- TiMo$_2$IrO$_8$ (space group P2/m): PBE average distance between Mo and its 6 nearest neighbours 2.010 Å